DFT results

| Compound | Case | Functional | Remark | Result |
|---|---|---|---|---|
| Bi-doped 4H-SiC (P6₃mc, 3.0×10²¹ cm⁻³, 6.25% of C sites substituted) | periodically repeated neutral dopants, h site coordinated by 4 Si, r2SCAN lattice constants of the pristine host, site symmetry 3m, no SOC | r²SCAN | not checked against measurements; another form is close in energy, and other methods may prefer it; the valence band edge is ill-defined | calculated mean energy of the third-lowest majority-spin impurity band in the gap (above the valence band edge) 1.71 eV; calculated bottom of the third-lowest majority-spin impurity band in the gap (above the valence band edge) 1.48 eV; calculated top of the third-lowest majority-spin impurity band in the gap (above the valence band edge) 2.20 eV; filling of the third-lowest majority-spin impurity band in the gap 78 %; share on Bi of the third-lowest majority-spin impurity band in the gap 33 %; share on Bi's neighbors of the third-lowest majority-spin impurity band in the gap 23 % |
| In-doped 4H-SiC (P6₃mc, 3.0×10²¹ cm⁻³, 6.25% of C sites substituted) | periodically repeated neutral dopants, h site coordinated by 4 Si, r2SCAN lattice constants of the pristine host, site symmetry 3m, no SOC | HSE06 on r2SCAN geometries | not checked against measurements; another form is close in energy, and other methods may prefer it | calculated mean energy of the third-lowest majority-spin impurity band in the gap (above the valence band edge) 2.66 eV; calculated bottom of the third-lowest majority-spin impurity band in the gap (above the valence band edge) 2.30 eV; calculated top of the third-lowest majority-spin impurity band in the gap (above the valence band edge) 3.63 eV; filling of the third-lowest majority-spin impurity band in the gap 78 %; share on In of the third-lowest majority-spin impurity band in the gap 31 %; share on In's neighbors of the third-lowest majority-spin impurity band in the gap 26 % |
| 4H-SiC (P63mc) with Sb on 6.25% of the C sites (3.0×10²¹ cm⁻³) | periodic array of neutral dopants, site beside 4 Si (hexagonal), at the undoped r2SCAN lattice, site symmetry 3m, no spin-orbit coupling | LAK on r2SCAN geometries | not checked against measurements; another form is close in energy, and other methods may prefer it; the valence band edge is ill-defined | calculated mean energy of the third-lowest majority-spin impurity band in the gap (above the valence band edge) 1.79 eV; calculated bottom of the third-lowest majority-spin impurity band in the gap (above the valence band edge) 1.58 eV; calculated top of the third-lowest majority-spin impurity band in the gap (above the valence band edge) 2.16 eV; filling of the third-lowest majority-spin impurity band in the gap 83 %; share on Sb of the third-lowest majority-spin impurity band in the gap 24 %; share on Sb's neighbors of the third-lowest majority-spin impurity band in the gap 27 % |
| 4H-SiC (P63mc) with In on 2.78% of the C sites (1.3×10²¹ cm⁻³) | periodic array of neutral dopants, site beside 4 Si (hexagonal), at the undoped r2SCAN lattice, site symmetry 3m, no spin-orbit coupling | HSE06 on r2SCAN geometries | not checked against measurements; another form is close in energy, and other methods may prefer it | calculated mean energy of the third-lowest majority-spin impurity band in the gap (above the valence band edge) 1.88 eV; calculated bottom of the third-lowest majority-spin impurity band in the gap (above the valence band edge) 1.80 eV; calculated top of the third-lowest majority-spin impurity band in the gap (above the valence band edge) 2.09 eV; filling of the third-lowest majority-spin impurity band in the gap 100 %; share on In of the third-lowest majority-spin impurity band in the gap 30 %; share on In's neighbors of the third-lowest majority-spin impurity band in the gap 26 % |